Within rev-vdW-DF2, La2S2Se [R-3m] is found to have a m_h* (harmonic average over directions) of 0.986 m0, a G_H of 9.03 GPa, a Hill Young's modulus E_H of 24.51 GPa, an elastic stiffness constant C11 of 80.35 GPa and an elastic stiffness constant C12 of 30.01 GPa.